{"compound": "am-InGaZnO4", "system": "O atom (bonded to 2 In and 2 Ga; 3.98 Å from the defect) at interstitial H (charge -1; as H on metal; nearest metals Ga at 1.8 Å, In at 2.0 Å, Ga at 2.9 Å, In at 2.9 Å and In at 3.0 Å)", "method": "LAK on r2SCAN geometries", "remark": "such values missed their lab check; a learned potential made the glass; usually not the lowest form at this charge; the sign means little, as η is near 1", "electric quadrupole coupling constant C_Q of the O-17 nucleus [MHz]": 2.44}
{"compound": "In-Zn-O in the amorphous phase (In:Zn at. ratio 1:1)", "system": "O atom (bonded to 2 In and 2 Zn; 2.84 Å from the defect) at an O vacancy (charge +2; the missing O was bonded to 3 In and 1 Zn; nearest metals Zn at 2.1 Å, In at 2.2 Å, In at 2.5 Å, In at 2.7 Å and Zn at 3.4 Å)", "method": "DFT (r2SCAN)", "remark": "such values missed their lab check; a learned potential made the glass; the sign means little, as η is near 1", "electric quadrupole coupling constant C_Q of the O-17 nucleus [MHz]": -1.60, "quadrupolar asymmetry": 0.97}
{"compound": "amorphous In-Ga-Zn-O (In:Ga:Zn = 2:1:1)", "system": "O atom (bonded to 1 In and 4 Zn at 2.00 to 2.42 Å), sample 4, generated by quenching, no defect introduced", "method": "LAK on r2SCAN geometries", "remark": "such values missed their lab check; a learned potential made the glass", "electric quadrupole coupling constant C_Q of the O-17 nucleus [MHz]": 1.59}
{"compound": "amorphous In-Ga-Zn-O (In:Ga:Zn = 4:2:3)", "system": "O atom (bonded to 1 In, 1 Ga and 1 Zn; 3.83 Å from the defect) at an O vacancy holding one H (charge -1; as H on metal; the missing O was bonded to 2 In and 2 Zn; nearest metals Zn at 1.8 Å, Zn at 1.9 Å, In at 2.1 Å, In at 2.5 Å and Zn at 3.6 Å)", "method": "LAK on r2SCAN geometries", "remark": "such values missed their lab check; a learned potential made the glass; it may ionize in a larger cell; metals trap two of the electrons, and in HSE06 such forms are almost never as stable as charge +1; the sign means little, as η is near 1", "electric quadrupole coupling constant C_Q of the O-17 nucleus [MHz]": 4.05}